Calculated properties

Task: estimate the SCAN+rVV10 result for Sc2Al3AgSe8 [Imm2, no. 44].
Answer: harmonic average of the effective mass of holes over crystal directions 0.430 m₀ and formation energy referenced to the F-43m phases of Sc5AgSe8 and Al5AgSe8 13.34 meV per atom

Q: What does MS1 give for CaPdO3 [P6_3mc, no. 186]?
A: The harmonic average of the effective mass of holes over crystal directions is 2.144 m₀.